[r2SCAN+rVV10] bare W(110), reaction Hf(NMe2)4 → Hf(NMe2)3* + NMe2* (Hf(NMe2)4 = tetrakis(dimethylamido)hafnium) at a full inhibitor layer of imidazole (bound by imidazole → C3H3N2* + ½ H2; 6.1 per nm²), less one molecule per cell,, 1.48 nm² cell (remark: the inhibitors move aside, over an unknown barrier): Bader charge of the reacting W atom at the transition state = 0.38 e, Bader charge of the reacting Hf atom at the transition state = 2.42 e, Bader charge of the reacting N atom at the transition state = -1.23 e